## BaPH [P21/m]
r²SCAN+rVV10 results
E_f: -0.9 eV atom⁻¹

## Si: silicon with 1 B, 1 N and 2 H added, and 1 Si removed, structure 90db29
r²SCAN results
E_rel (start = 0): -3.20 eV

## Th2UPt7 [I4/mmm]
r²SCAN results
maximum local magnetic moment: 1.79 μB
saturation magnetization: 0.00 T
Fermi-level spin polarization magnitude: 0.0 %
energy of the lowest non-ferromagnetic order relative to the ferromagnetic state: -20 meV per magnetic atom

## Gd2CBr [R-3m]
r²SCAN results
crystal density: 7.79 g/cm^3
energy above the lowest-energy combination of other phases: 9 meV per atom
cohesive energy per atom: 5.36 eV atom⁻¹
density of states at the Fermi level: 0.23 per eV per atom